DFT results

Calculations on the gas-phase dissociation AcOnBu → CH3CH2CH2CHOC(O)CH3 + H (parent molecule: butyl acetate) with ωB97M-V//ωB97X-D3(BJ) (remark: not checked against measurements) yield a bond dissociation energy at 0 K of 4.13 eV.
Calculations on CH2FCN → CH2CN + F (gas phase) (parent molecule: fluoroacetonitrile) with PBE0-D3(BJ)//ωB97X-D3(BJ) (remark: not checked against measurements) yield a bond dissociation energy at 0 K of 4.03 eV.
Calculations on the gas-phase dissociation BH3(thf) → BH3 + THF (thf: tetrahydrofuran) with r2SCAN-D4//ωB97X-D3(BJ) (remark: not checked against measurements) yield a bond dissociation energy at 0 K of 0.91 eV.
With B2GP-PLYP-D3(BJ)//ωB97X-D3(BJ), we obtain for the gas-phase dissociation MoCp(CO)(NO) → MoCp(CO) + NO (remark: not checked against measurements; a ground state's spin is unsure; spin-contaminated) a bond dissociation energy at 0 K of 3.90 eV.